DFT results

When Tl5Br4Cl [Immm] is calculated with r2SCAN+rVV10, the distance to the next valence band is 0.15 eV.